{"compound": "TiSi2O6", "space_group": "C2", "system": "(001) surface", "method": "r2SCAN meta-GGA", "VBM depth below vacuum [eV]": 8.49}
{"compound": "sulvanite-type copper vanadium telluride(100) slab", "space_group": "P-43m", "method": "r²SCAN+rVV10", "remark": "may be polar", "surface energy σ [J/m^2]": 0.66}
{"compound": "TiAl2", "space_group": "I41/amd", "method": "r2SCAN meta-GGA", "phonon-limited resistivity at room temperature along the most conductive direction (r2SCAN) [uOhm cm]": 14.23, "ρ_max/ρ_min over crystal directions in r2SCAN": 1.86, "phonon-limited resistivity at 77 K from the Ziman formula (r2SCAN) [uOhm cm]": 1.33, "temperature coefficient of the phonon-limited resistivity at room temperature in r2SCAN [% per K]": 0.408, "Drude momentum relaxation time at room temperature calculated with r²SCAN [fs]": 25.4, "plasma energy ħω_p (r2SCAN) [eV]": 3.39}
{"compound": "Sr5Ta4O15", "space_group": "P-3m1", "method": "r2SCAN meta-GGA", "B0 [GPa]": 137}
{"compound": "zinc blende ZnSe", "system": "bands: hse06, direction: fastest, kelvin: 300, field: 100, length: 50", "method": "ensemble Monte Carlo (on r²SCAN's valleys corrected by HSE06)", "maximum of the electron velocity–field curve [10⁷ cm/s]": 1.83, "applied field needed to bring electrons to 90% of their highest drift velocity [kV/cm]": 22, "field E_peak of maximum electron drift velocity [kV/cm]": 28, "electron drift velocity reduction from E_peak to 2E_peak [%]": 35, "drift velocity of electrons in an electric field of 100 kV/cm [10⁷ cm/s]": 0.89, "average carrier energy for electrons under a 100 kV/cm applied field [eV]": 1.217}
{"compound": "AsPO5", "space_group": "P212121", "method": "r²SCAN+rVV10", "ρ_calc [g/cm^3]": 3.96, "energy relative to the most stable decomposition products [meV atom⁻¹]": -85, "cohesive energy [eV per atom]": 4.75}
{"compound": "LiMg3Ga3", "space_group": "Cmcm", "method": "r2SCAN meta-GGA", "B0 [GPa]": 48}
{"compound": "Ti4CuGa5", "space_group": "P4/m", "method": "phonons alone in r²SCAN, at 300 K", "electron MFP at room temperature (r²SCAN, incl. SOC correction if any) [nm]": 4.0, "phonon-limited electrical resistivity at room temperature (r2SCAN, including any spin-orbit correction) [uOhm cm]": 45.59}
{"compound": "TaVO4", "space_group": "I41md", "method": "r²SCAN+U", "average volume per atom [Å3/atom]": 11.1}
{"compound": "In5Se5Cl", "space_group": "P21/m", "method": "r²SCAN+rVV10", "E_form [eV per atom]": -0.74}
{"compound": "wurtsalt ZnZrN2", "space_group": "P3m1", "method": "r²SCAN+rVV10", "G-modulus [GPa]": 89, "Young's modulus E [GPa]": 231}
{"compound": "NaZn(SO4)F", "space_group": "C2/c", "method": "r2SCAN meta-GGA", "ρ_calc [g/cm^3]": 3.65, "energy relative to the most stable decomposition products [meV atom⁻¹]": -10, "cohesive energy [eV per atom]": 4.17}
{"compound": "Y2Ge2O7", "space_group": "P43212", "method": "r²SCAN with the gap of HSE06, with independent particles", "largest principal value of the long-wavelength refractive index n∞": 1.82, "oscillator energy in the single-oscillator model of refractive index dispersion [eV]": 11.3}
{"compound": "Ti5Os", "space_group": "C2/m", "system": "(011) surface", "method": "r2SCAN meta-GGA", "surface energy σ [J/m^2]": 2.26}
{"compound": "Y4Te7", "space_group": "P-42m", "method": "r2SCAN meta-GGA", "ρ_calc [g/cm^3]": 6.20, "energy relative to the most stable decomposition products [meV atom⁻¹]": 63, "cohesive energy [eV per atom]": 4.43, "total density of states (TDOS) at EF [per eV per atom]": 0.14}
{"compound": "YInTe3", "space_group": "Ama2", "method": "r²SCAN+rVV10", "magnetic moment per atom [μB per atom]": 0.00}
{"compound": "Na3Sr2SbO6", "space_group": "Fddd", "method": "PBE0", "remark": "without LO-TO splitting", "top zone-centre optical mode [1/cm]": 587}
{"compound": "La3HfSb5", "space_group": "P63/mcm", "method": "r2SCAN meta-GGA", "average volume per atom [Å3/atom]": 28.8}
{"compound": "Fe5Sn", "space_group": "P-3m1", "method": "r²SCAN+rVV10", "B0 [GPa]": 155}
{"compound": "Zr3SnO8", "space_group": "P1", "method": "DD-r²SCANH with spin-orbit coupling", "difference between the lowest direct and fundamental band gaps (E_dir − Eg) in DD-r2SCANH [eV]": 0.02}
{"compound": "C15 HfW2", "space_group": "Fd-3m", "method": "PBEsol with the coupling to phonons, with spin-orbit coupling", "Sommerfeld constant γ calculated with spin-orbit interaction [mJ/(mol K²)]": 3.54}
{"compound": "face-centered cubic zirconium", "method": "linear response in PBEsol", "electron-phonon mass enhancement parameter λ": 1.27, "measured": "Zr (hcp, P63/mmc): electron–phonon coupling constant 0.41"}
{"compound": "KZn(CO3)F", "space_group": "P-6c2", "method": "r²SCAN+rVV10", "magnetic moment per atom [μB per atom]": 0.00}
{"compound": "Ca2CoO3", "space_group": "Immm", "method": "HSE06 hybrid DFT", "computed smallest direct gap [eV]": 2.99}